DFT results

Task: estimate the DFT-LDA result for ScB$_{5}$N$_{6}$ (R32) (remark: doubtful).
Answer: hole mass (harmonic mean over directions) 2.152 m_e

Measurements on BiSbTe3 (R-3m) find a hole mass of 0.14 m_e (single crystal, cyclotron mass, p-type metallic sample, Shubnikov-de Haas oscillations).
Task: estimate the RPBE result for BiSbTe$_{3}$ (Pnma).
Answer: hole mass (harmonic mean over directions) 0.167 m_e